harmonic transition-state theory on rev-vdW-DF2 gives decomposition of adsorbed CCC to adsorbed C2 and adsorbed atomic carbon on the Ni(111) surface (remark: this method missed its lab check on barriers; the surface itself rearranges) a log10 of the rate constant of the forward reaction in s⁻¹ at 200 °C of -1.9, a log10 of the rate constant of the forward reaction in s⁻¹ at 300 °C of 0.7 and a log10 of the rate constant of the forward reaction in s⁻¹ at 400 °C of 2.5.

rev-vdW-DF2//r2SCAN+rVV10 gives the reaction B-N-H* + SiH2Cl2 → B-N-SiH2Cl* + HCl (next cycle's ligand exchange; following N-H* + BCl3 → N-BCl2* + HCl and then N-BCl2* + NH3 → N-BCl(NH2)* + HCl and then N-BCl(NH2)* + NH3 → N-B(NH2)2* + HCl; the grafted B is bonded to one NH of the surface) on NH2/NH-terminated β-Si3N4(0001) (6.0 and 6.0 nm⁻², respectively) (simulation cell of area 1.50 nm²) (remark: r2SCAN+rVV10 missed its lab check on barriers) a barrier height ΔE‡ referenced to the adsorbed reactant state of 0.46 eV, a relative energy of the TS (separated reactants = 0) of -0.17 eV, a reverse barrier height measured from the adsorbed product state of 0.69 eV and an overall barrier height including desorption, max(E_j − E_i) over all states i and later states j of 1.12 eV.

r2SCAN + one-dimensional multiphonon theory with HSE06 coupling predicts that substitutional Ir on the Si site in 3C-silicon carbide (F-43m) (N↑ − N↓ equivalent to 0 μB at q = +1 and 1 μB at q = 0) (remark: other routes probably dominate; such values missed their lab check badly, and real capture can be far faster) has a direct nonradiative multiphonon hole capture cross section at room temperature, initial charge state 0 of 1.2e-22 cm².

rev-vdW-DF2 gives CCHCHCHCC* → CCCHCHCC* + H* on the Si/Ti-terminated C54-TiSi2(131) surface (lattice parameters a < b < c) (remark: the surface itself rearranges; a much lower path may exist) a C-H bond length in the transition state (breaking bond) of 1.55 Å, a ν_imag of the transition state (magnitude, slab frozen) of 956 cm⁻¹, a net Bader charge of the adsorbate at the transition state of -4.48 e and an E_ZPE(TS) − E_ZPE(IS) of -0.21 eV.

DFT (r2SCAN) gives a defect pair of substitutional C on the O site and an O vacancy defect in ferroelectric orthorhombic hafnium oxide (charge -4, at a 3-fold site of O, C1 symmetry, local vibrational mode: the only one, mainly a stretch of Hf-C) (remark: its lab check passed, but had no case like this) a change in harmonic wavenumber when the defect's carbon-12 atom is replaced by carbon-13 of -27.5 cm⁻¹.

optB88-vdW on rev-vdW-DF2 geometries predicts that an ordered monolayer of the alcohol C4H10O (R-OH → RO* + H*, R = butyl, H* on a surface anion) on adsorbate-free AlN(10-10) (areal density 4.32 nm⁻², 2-molecule supercell) (remark: this kind of calculation missed its lab check; such changes were mostly too negative) has a coating-induced work function change Δφ from the vacuum level shift under flat-band conditions of -0.18 eV.

LC-ωPBE-D3(BJ)/SMD//B3LYP-D4 predicts that the scission of the Si-N bond of Si(NH2)3-NH2 (a Si3N4 model cluster) by HF2⁻ in aqueous solution (1 further explicit water, etchant at 1 M, a competing associative pathway, the lowest found being a different one) (remark: this method missed its lab check; with so few waters the barrier may be far off; ωB97M-V's Si-N barriers are far below those from measured etch rates) has a ΔG‡(25 °C, largest rise from reactants or any earlier minimum) of 61.5 kJ/mol.

HISS predicts that an As dangling bond (backed by two Ga and one As) with O in place of the As near the interface of Al2O3 on As-terminated GaAs(001) (1.2 Å deep in GaAs, measured from interface 2, its As-terminated (001) bottom face adjoining Al2O3) (remark: one site in one model; shallow levels aren't counted; the defect moves or rebonds away from this site; a nearby site is lower; a lower state of another sort isn't counted; includes a wider rearrangement of the stack) has a lowest-energy charge state with the Fermi level at the GaAs valence band edge of 1 e and a q (E_F at GaAs CBM) of -2 e.

PBEsol ΔSCF on HSE06 geometries predicts that an O atom (bonded to 2 Si at 1.71 to 1.76 Å and 1 Zr at 2.16 Å; 1.5 Å from the defect's centre; 0.7 Å into the amorphous SiO2 from the interface) at an O vacancy (charge +2; 0.3 Å into the amorphous Hf0.5Zr0.5O2 from the interface) in a stack of non-crystalline Hf0.5Zr0.5O2 layer over a non-crystalline SiO2 underlayer (remark: atoms' shifts narrowly missed their lab check; one small model of the interface; includes a wider rearrangement of the stack; atoms move off their sites) has an O 1s core-level shift relative to the same atom in the defect-free structure of 3.19 eV, a ΔE_B^initial(O 1s) vs. the same atom without the defect of 2.88 eV and a core-hole screening contribution to the O 1s shift with respect to the same atom in the absence of the defect of 0.31 eV.

RPBE//rev-vdW-DF2 predicts that the bond-breaking step HCHO* → CH2* + O* on chlorine-precovered molybdenum (110), 8.9 Cl nm⁻² (A = 1.12 nm²) (remark: the layer rearranges into a higher form than its reference, and a lower one may exist; any barrier to entering the layer is left out) has a transition-state energy referenced to the vapor-phase reactant of 1.18 eV.

r2SCAN+rVV10 predicts that the reaction Ge-Se + HBr → Ge-Br + H-Se of one molecule with one Ge-Se bond in non-crystalline GeSe2 (one scissile bond of 2.5 Å selected for a low-lying transition state, with 3 Se around the target Ge and 2 Ge around the leaving Se, whose other bond is at 93° to it) (remark: not checked against measurements; a learned potential made the glass) has an E(pre-reaction complex) − E(empty glass) − E(free molecule) of -0.43 eV.

r2SCAN on HSE06 geometries predicts that a defect pair of substitutional B on the Mg site and an O vacancy defect in rock-salt magnesium oxide (q = +2, S = 1/2, approximate Cs symmetry) has a net spin magnetization summed over all B sites of 0.02 electrons, a net spin magnetization summed over all Mg sites of 0.72 electrons and a net spin magnetization summed over all O sites of 0.26 electrons.

hybrid DFT (HSE06) predicts that a defect pair of substitutional O on the S site and substitutional P on the S site in 2H-molybdenum disulfide (P63/mmc) (2H polytype, at the measured lattice, charge -1, C3v symmetry, local vibrational mode: the 2nd highest of 3, 2-fold degenerate) (remark: may lie within the host's longitudinal optical band) has a mode frequency (harmonic) of 495 cm⁻¹.

LAK + Landauer transport predicts that the (10-16) symmetric tilt grain boundary about the [1-210] axis in hcp Zr (remark: the same calculation in r2SCAN missed its lab check; the boundary changed form in its last relaxation) has a specific resistance of 2.67 fΩ m², an average probability of electron reflection of 59.8 % and an area-normalized Landauer conductance of 0.2237 ×10¹⁵ S/m².

RPBE//r2SCAN+rVV10 predicts that the etch step F(g) → F (on the site's own Ge), with none of the surface's bonds parted (the first reaction of F• near the Ge-Ge back bond of (*Ge)3GeCl) on Cl-Ge(111) surface with each top Ge atom singly terminated (in-plane cell area of 1.25 nm²) (remark: r2SCAN+rVV10 missed its lab check on barriers; a barrierless path may exist; a state is metallic, and so sensitive to the k-mesh; another bond may react more easily; semilocal DFT tends to lower or remove radicals' barriers; the etchant has already bound at the start; the saddle covers only part of the step; the saddle may be that of another motion) has a backward activation energy E_a,b of 0.05 eV.

DFT (r2SCAN) predicts that interstitial Be in W (Pm-3n) has a net Bader charge of beryllium of 1.19 e, a magnetic moment on the Be atom of 0 Bohr magnetons, a V_rel of 9.5 Å3 and a closest Be-W contact of 2.02 Å.